With SCAN, we obtain for the calcium cadmium bismuth fluoride CaCdBiF (space group P4/nmm, no. 129) (remark: doubtful: it includes the strain energy of another functional's geometry) a formation energy per atom of -1.8 eV/atom.
Calculations on Cs2SiF6 (space group Fm-3m, no. 225) ([111] axis strained uniaxially by +2%) with GW (G0W0@PBEsol) yield a computed Eg of 11.1 eV.
Calculations on HfGeO4 (space group P-4m2, no. 115) (under an applied pressure of 5 GPa) with HSE06@PBE yield a computed Eg of 2.7 eV.
With PET-OMat-S (machine-learned potential), we obtain for ordered W0.5Mo0.5N (space group P3m1, no. 156) ((0001) biaxial strain, ε = -1.5%) a cell volume per atom of 10 A^3/atom.
With LDA (VWN)+SOC, we obtain for the tantalum arsenide TaAs2 (space group I4/mmm, no. 139) a computed Eg of 0.0 eV.
With DFT-PBE, we obtain for ordered Cd0.5Zn0.5O (space group P3m1, no. 156) a cell volume per atom of 14 A^3/atom.
With SevenNet-0 (machine-learned potential), we obtain for the lithium indium iron oxide Li2InFeO4 (space group I-4m2, no. 119) a cell volume per atom of 10 A^3/atom.
Calculations on wurtzite MgO (space group P6_3mc, no. 186) with WC yield a computed smallest valence-to-conduction band gap at the same k-point of 3.044 eV. In the lab, MgO (NaCl type, Fm-3m) shows a band gap of 8.0 eV.
Calculations on Li2AsPS6 (space group Cm, no. 8) (+3% biaxial strain parallel to (100), zero out-of-plane strain) with GLLB-SC yield a computed Eg of 2.9 eV.
Calculations on the manganese zinc carbide Mn3ZnC (space group Pm-3m, no. 221) with DFT-PBEsol yield a formation energy per atom of 0.0 eV/atom.
Calculations on intermetallic TaWGa6 (space group C2/m, no. 12) with SevenNet-l3i5 (machine-learned potential) yield a cell volume per atom of 16 A^3/atom.
With DFT (LDA), we obtain for ScSb3Se4Te2 (space group R3m) a cell volume per atom of 27 A^3/atom.